DFT results

DFT-r2SCAN predicts that Sc6TeS4 [C2/m] has an avg. distance from S to its 6 NNs of 2.598 angstrom and an avg. distance from Te to its 6 NNs of 2.910 angstrom.

DFT-HSE06 gives Ag2BiSbF8 [I4/mmm] (remark: doubtful: the cell and its end members may not have kept one structure) a mixing energy relative to AgBiF4 and AgSbF4 in the P4/mmm structure of 0.152 meV per atom.

r2SCAN-L predicts that a nickel dopant on a copper site (Ni_{Cu}) in SrCuGe [P4/nmm] (1/8 substitution) (remark: doubtful: it includes the strain energy of another functional's geometry) has a substitutional energy of -0.1 eV.

r2SCAN+D3(BJ) predicts that Br substituting for S (next to 3 Ti) in TiMoS2Se2 [P3m1] (1 in 8) has a lattice constant a of 3.317 angstrom, a c lattice constant of 12.66 angstrom, a mean dopant–neighbour distance over the 3 closest atoms of 2.636 angstrom and a per-atom volume change ΔV/V_0 of 1.499 %.